Computed values

formula, symmetry, method, result
LaPd6ThS8, Pm-3, r2SCAN, total magnetic moment per atom 0.0 μB per atom
Ra5Hf12N18, P-31m, r2SCAN, K_0 156 GPa